Computed values

Q: What does r2SCAN meta-GGA give for the FeRhAl$_2$(001) surface (Pmmn)?
A: The γ$_{surf}$ is 1.59 J/m2.

Task: estimate the DFT (PBEsol) result for the (102) surface of CoPd5Si3 (Amm2) (no spin).
Answer: γ$_{surf}$ 1.65 J/m2

Task: estimate the r2SCAN meta-GGA result for the Nb$_{13}$B$_2$N$_5$(01$\bar{1}$1) surface (P3).
Answer: γ$_{surf}$ 2.81 J/m2

Q: What does r2SCAN meta-GGA give for the Cu$_5$In$_3$(001) surface (Pmm2)?
A: The γ$_{surf}$ is 0.82 J/m2.

Task: estimate the r²SCAN+rVV10 result for the PBrCl$_4$(211) surface (P4/nmm).
Answer: γ$_{surf}$ 0.18 J/m2

Task: estimate the r2SCAN meta-GGA result for the NaCrTe$_2$(01$\bar{1}$3) surface (P$\bar{3}$m1).
Answer: γ$_{surf}$ 0.43 J/m2

Q: What does r2SCAN meta-GGA give for the rhombohedral boron carbide(11$\bar{2}$0) surface?
A: The γ$_{surf}$ is 2.87 J/m2.

Task: estimate the r2SCAN meta-GGA result for the (0001) surface of Co2Pt3 (P-3m1).
Answer: γ$_{surf}$ 0.96 J/m2

Task: estimate the r2SCAN meta-GGA result for the bcc iron(100) surface.
Answer: γ$_{surf}$ 2.35 J/m2
As measured, Fe (Im-3m) has a mean surface energy of 1.95 J/m².

Q: What does r2SCAN meta-GGA give for the ScW$_2$Re$_2$C$_4$(01$\bar{1}$3) surface (P$\bar{3}$m1)?
A: The γ$_{surf}$ is 2.81 J/m2.

Task: estimate the r²SCAN+U result for the α-manganese dioxide(130) surface (remark: may be polar).
Answer: γ$_{surf}$ 1.19 J/m2

Q: What does r2SCAN meta-GGA give for the Na$_3$MoN$_3$(001) surface (C2/m)?
A: The γ$_{surf}$ is 0.60 J/m2.

Q: What does r²SCAN+rVV10 give for the ScNbMn$_4$(11$\bar{2}$0) surface (R3m)?
A: The γ$_{surf}$ is 2.08 J/m2.

Q: What does r2SCAN meta-GGA give for the LaCrCoSi$_2$(102) surface (P4/nmm)?
A: The γ$_{surf}$ is 1.52 J/m2.

Q: What does r2SCAN meta-GGA give for the MnFe$_5$(21$\bar{3}$0) surface (P6$_3$mc)?
A: The γ$_{surf}$ is 1.93 J/m2.

Q: What does DFT (PBEsol) give for the (213) surface of Co2NbSn (I4/mmm)?
A: The γ$_{surf}$ is 1.81 J/m2.